First-principles data

* reaction Ni(acac)* → Ni* + acac* on Si-terminated NiSi2(111), acac: acetylacetonate: rev-vdW-DF2 (remark: the barrier may be far too high, as the path may not begin at the reactant's lowest pose; an earlier saddle may be higher) Ni–O distance in the transition state, breaking bond 2.89 Å, abs(ν_imag) at the TS, rigid slab 41 1/cm, Bader charge on the adsorbate in the transition state (net) -1.11 e, ZPE difference between transition state and initial state -0.01 eV